crystal  case  method  remark  result
amorphous phase of Si₂N₂O  one Ar atom  rev-vdW-DF2 on r2SCAN+rVV10 geometries  not checked against measurements; a learned potential made the glass; in some cells counted from a lower form of the glass  median Ea for diffusion (highest transition state on the easiest route through the glass vs. the most stable site, n = 5 cells) 4.06 eV
B in place of one Ti atom in the top plane of the Ti(0001) surface  -  r2SCAN+rVV10 on rescaled rev-vdW-DF2 geometries  the same calculation in rev-vdW-DF2 missed its lab check on pure metals; magnetic, but relaxed without spin  E_form(B_Ti) with respect to BH₃(g) − 3/2 H₂(g) and solid Ti -1.14 eV; segregation energy E_seg with respect to the same type of site at a depth of 4.5 Å (negative if this site is favoured) -0.60 eV
rock salt GaN with Lu on 41.7% of the cation sites  stress-free, one quasi-random Ga28Lu20N48 cell  DFT (PBEsol)  the same calculation in r2SCAN+rVV10 missed its lab check  energy difference from the wurtzite phase, E − E_wurtzite 284.5 meV per formula unit
N segregated at the Σ3 (112)[1-10] symmetric tilt grain boundary in fcc Cu  0.63 nm² per solute atom  DFT (PBEsol)  only its sign in r2SCAN was checked against measurements  change in ideal work of separation per segregant atom, Rice-Wang thermodynamic model, segregant at its most favourable site on either fracture surface (negative if embrittling) -0.86 eV
amorphous Ga-Zn oxide (Ga:Zn = 5:1)  O atom (bonded to 1 Ga and 2 Zn; to 2 Ga and 2 Zn without the defect; 2.59 Å from the defect) at an O vacancy holding one H (charge -1; as H on metal; the missing O was bonded to 2 Ga and 2 Zn; nearest metals Ga at 1.4 Å, Ga at 1.7 Å, Ga at 2.1 Å, Ga at 3.0 Å and Ga at 3.6 Å)  DFT (r2SCAN)  not checked against measurements; a learned potential made the glass; metals trap two of the electrons, and in HSE06 such forms are almost never as stable as charge +1; without the cell's charged background, about 0.2 eV higher per unit of positive charge; with the core hole its sign may differ  initial-state contribution to the O 1s binding energy shift from the average over O atoms in the defect-free film -0.97 eV; O 1s binding energy shift in the initial-state approximation, relative to the same atom without the defect -0.44 eV
reaction Cu(P(CH3)3)(acac)* → Cu(CH3C(O)CHC(CH2)O)(P(CH3)3)* + H* on Al-terminated θ-CuAl2(001)  acac: acetylacetonate  r2SCAN+rVV10//rev-vdW-DF2  the same calculation in rev-vdW-DF2 missed its lab check; a bond is so stretched that an adsorbate may be little more than its pieces; a reactant or product has no intact minimum  forward barrier Ea,fwd, referenced to the adsorbed reactant 1.81 eV
clean Ru(0001) surface  full inhibitor layer of benzoic acid (bound by PhCOOH → C7H5O2* + ½ H2), inhibitor coverage 1.9 nm⁻² (molecules), 1.57 nm² cell  optB88-vdW//r2SCAN+rVV10  r2SCAN+rVV10 missed its lab check on layers' densities and losses  mean reaction energy, ΔE_rxn, per molecule -2.86 eV; reaction energy of re-inserting the least stable molecule into the layer -2.91 eV
aqueous Si(GeH₃)(OH)₂-GeH₃ + HF₂⁻ reaction (Si–Ge cleavage, SiGe cluster model)  associative attack at 1 molar etchant, with 3 more water molecules included explicitly  ωB97M-V/SMD//B3LYP-D4  this method missed its lab check  electronic energy of the reactant complex relative to the isolated reactants -52.2 kJ mol⁻¹; TS1 electronic energy relative to the free reactants (Si-F bond forms) -17.7 kJ mol⁻¹; electronic energy of INT1 (adduct) relative to the isolated reactants -35.4 kJ mol⁻¹; ΔE_elec of the Si–Ge bond-breaking transition state TS2 vs. separated reactants -32.1 kJ mol⁻¹; electronic energy of the second intermediate (bond cleaved, new group on the central atom) relative to the separated reactants -48.5 kJ mol⁻¹; electronic energy of the third transition state (hydrogen transfer) with respect to the separated reactants -15.3 kJ mol⁻¹
hydrogen interstitial (H_i) in amorphous In-Ga oxide with In:Ga = 1:5  simulation cell of 180 atoms, sample ID 3  hybrid DFT (HSE06)  a learned potential made the glass; not checked against measurements; the RPA puts such levels lower in energy  charge transition level ε(+1/-1) below the CBM using the lowest-energy site of each charge state (-1 state restricted to the hydride) -0.89 eV; (+1/-1) charge transition level below the conduction band minimum, between the most stable site of each charge state -0.69 eV
α-cristobalite SiO₂(101) surface with 4.9 single silanol groups per nm²  C atom (in C3H10HfNO2; bonded to 2 H, N and C) of the adsorbed product of the step O-Hf(NEtMe)2(OH)* + H2O → O-Hf(NEtMe)(OH)2* + HNEtMe (earlier: Hf(NEtMe)4 binds at O-H and loses NEtMe as HNEtMe, then H2O replaces the grafted group's NEtMe with OH, releasing HNEtMe), surface coverage 0.61 nm⁻²  HSE06 ΔSCF on r2SCAN+rVV10 geometries  not checked against measurements; the product may have lower forms  C 1s chemical shift referenced to the carbon atom bonded to 2 H, N and C in the free tetrakis(ethylmethylamido)hafnium molecule 0.38 eV
reaction Si3H8* + Cl* → SiH3SiH2SiH2* + HCl* on Si-terminated C54-TiSi2(111) precovered with 10.3 Cl per nm²  1.36 nm² surface supercell  harmonic transition-state theory on optB88-vdW//rev-vdW-DF2  the same calculation in rev-vdW-DF2 missed its lab check on clean surfaces' barriers; the surface itself rearranges; the layer rearranges into a lower form than its reference; an adsorbed state may be short-lived; the layer has a lower arrangement that the search missed; the barrier may be too high, as the path starts above the reactants' lowest state; may include a further rebuilding of the surface  log10 of the reverse rate coefficient in s⁻¹ per surface site at 300 °C, for unit coverages of the reacting species -5.6
fcc Al(111) roughened by a half-monolayer strip of its own atoms between two straight steps  distance between step edges ≈ 14.7 Å, surface repeat unit of 83 Å²  DFT (r2SCAN)  not checked against measurements  fraction of reflected electrons with conserved in-plane wavevector 0.45; probability of electron reflection into another band 0.07